Computed values

Task: estimate the DLPNO-CCSD(T)/CBS//B3LYP-D4 plus ωB97M-V/SMD solvation result for the aqueous cleavage of the Si-B bond of Si(OH)3-BH3⁻ (a cluster model of boron-doped silicon) by OH⁻ (3 further explicit waters, etchant at 1 mol/L, dissociative path) (remark: this method missed its lab check; continuum solvation is poor at so high a charge).
Answer: complexation free energy at 25 °C (reactant complex minus separated reactants) 13.4 kJ mol⁻¹, Gibbs energy of the first transition state relative to the separated reactants (Si-B breaks and 2 H transfers, 25 °C) 140.3 kJ/mol, G_INT − ΣG(isolated reactants) at 25 °C for the bond-broken intermediate with the vacated site unoccupied 27.7 kJ mol⁻¹, ΔG‡(TS2) with respect to the separated reactants for Si–O bond formation at 25 °C 61.4 kJ mol⁻¹ and product-complex free energy at 25 °C, referenced to the free reactants -104.8 kJ mol⁻¹

Q: What does ωB97M-V/SMD//B3LYP-D4 give for the aqueous cleavage of the Si-N bond of Si(NH2)2F-NHSiH3 (a cluster model of silicon nitride) by acetic acid (3 further explicit waters, etchant at 1 mol/L, associative path) (remark: this method missed its lab check)?
A: The complexation free energy at 25 °C (reactant complex minus separated reactants) is 24.3 kJ mol⁻¹, the Gibbs free energy change at 25 °C from the separated reactants to transition state 1 (Si-O bond-forming step) is 30.6 kJ mol⁻¹, the ΔG(INT1, adduct) at 25 °C relative to separated reactants is 5.7 kJ mol⁻¹, the G_rel of intermediate 2 (adduct, 25 °C, reference: reactants at infinite separation) is -23.2 kJ mol⁻¹, the ΔG(separated reactants → TS3) at 25 °C with 2 H transfers in TS3 is -8.6 kJ mol⁻¹ and the free energy of adduct intermediate IM3 with respect to the isolated reactants at 25 °C is -32.3 kJ mol⁻¹.

Q: What does DLPNO-CCSD(T)/CBS//B3LYP-D4 plus ωB97M-V/SMD solvation give for the aqueous cleavage of the Si-C bond of Si(OH)3-CH2NH2 (a cluster model of a low-k film, as made or after a plasma) by OH⁻ (3 further explicit waters, etchant at 1 mol/L, associative path) (remark: this method missed its lab check)?
A: The complexation free energy at 25 °C (reactant complex minus separated reactants) is -10.1 kJ mol⁻¹, the Gibbs free energy change at 25 °C from the separated reactants to transition state 1 (Si-O bond-forming step) is 71.6 kJ mol⁻¹, the ΔG(separated reactants → intermediate adduct) at 25 °C is 43.7 kJ mol⁻¹, the ΔG‡(TS2) with respect to the separated reactants for Si–C scission with H transfer at 25 °C is 92.8 kJ mol⁻¹ and the product-complex free energy at 25 °C, referenced to the free reactants is -126.0 kJ mol⁻¹.

Q: What does LC-ωPBE-D3(BJ)/SMD//B3LYP-D4 give for Si-H oxidation of SiHF2-H by CH3COOOH(aq) (3 further explicit waters, etchant at 1 mol/L, multistep oxidation) (remark: this method missed its lab check)?
A: The complexation free energy at 25 °C (reactant complex minus separated reactants) is 28.8 kJ mol⁻¹, the first transition-state free energy with respect to infinitely separated reactants (silicon–oxygen bond formation and hydrogen transfer, 25 °C) is 26.7 kJ mol⁻¹, the ΔG(separated reactants → intermediate adduct) at 25 °C is 28.0 kJ mol⁻¹, the G(TS2) − G(separated reactants) for H–O bond making, Si–H and O–O bond breaking and H transfer at 25 °C is 95.7 kJ mol⁻¹ and the product-complex free energy at 25 °C, referenced to the free reactants is -441.1 kJ mol⁻¹.

Task: estimate the DLPNO-CCSD(T)/CBS//B3LYP-D4 plus ωB97M-V/SMD solvation result for the oxidation of the Si-Si bond in the silicon cluster model SiH(OH)2-SiH3 by H2O2 in aqueous solution (3 further explicit waters, etchant at 1 mol/L, multistep oxidation) (remark: this method missed its lab check).
Answer: complexation free energy at 25 °C (reactant complex minus separated reactants) 22.6 kJ mol⁻¹, ΔG(separated reactants → TS1) for Si-O formation with 3 H transfers at 25 °C 87.5 kJ mol⁻¹, ΔG(separated reactants → intermediate adduct) at 25 °C 47.6 kJ mol⁻¹, relative Gibbs energy of TS2 at 25 °C (forming Si–O, breaking Si–Si and O–O, 2 H transfers, separated reactants = 0) 95.5 kJ mol⁻¹ and product-complex free energy at 25 °C, referenced to the free reactants -541.6 kJ mol⁻¹

Q: What does r2SCAN-D4/SMD//B3LYP-D4 give for the wet-etch step in which HCl in water breaks the Ga-P bond of the GaP cluster model GaCl2(H2O)-PH2 (3 further explicit waters, etchant at 1 mol/L, its parts already together, a path on which the metal first binds the new group) (remark: this method missed its lab check; includes the metal's uptake of water; the metal may hold too few waters)?
A: The complexation free energy at 25 °C (reactant complex minus separated reactants) is 6.8 kJ mol⁻¹, the G_rel of the first TS (H transfer) at 25 °C, referenced to the free reactants is 22.1 kJ mol⁻¹, the Gibbs energy of the first intermediate relative to the separated reactants (with the bond whole and no new group other than water on the metal, 25 °C) is 5.1 kJ/mol, the ΔG‡(TS2) with respect to the separated reactants for Ga–Cl bond formation at 25 °C is 17.5 kJ mol⁻¹, the Gibbs free energy of the second intermediate (bond intact, new non-water ligand on the metal) relative to the separated reactants at 25 °C is -14.3 kJ mol⁻¹ and the product-complex free energy at 25 °C, referenced to the free reactants is -31.5 kJ mol⁻¹.

Q: What does r2SCAN-D4/SMD//B3LYP-D4 give for the aqueous GeH(GeH3)F–H + H2O reaction (Ge–H cleavage, germanium cluster model) (3 further explicit waters, in pure water, associative path) (remark: this method missed its lab check)?
A: The complexation free energy at 25 °C (reactant complex minus separated reactants) is 19.9 kJ mol⁻¹, the ΔG(separated reactants → intermediate adduct) at 25 °C is 14.9 kJ mol⁻¹, the free energy of the second transition state (Ge–H bond breaking with 4 hydrogen transfers) with respect to the isolated reactants at 25 °C is 114.7 kJ mol⁻¹ and the product-complex free energy at 25 °C, referenced to the free reactants is -6.0 kJ mol⁻¹.

Task: estimate the ωB97M-V/SMD//B3LYP-D4 result for the water-only wet etch step on an oxidized Zr nitride surface (cluster Zr(OH)3-NH2, Zr-N bond hydrolyzed) (3 further explicit waters, in pure water, hydrolysis) (remark: this method missed its lab check; includes the metal's uptake of water; the metal may hold too few waters).
Answer: complexation free energy at 25 °C (reactant complex minus separated reactants) -105.0 kJ mol⁻¹, transition-state Gibbs energy with respect to the separated reactants (Zr–N scission, 25 °C) -58.1 kJ mol⁻¹ and product-complex free energy at 25 °C, referenced to the free reactants -79.0 kJ mol⁻¹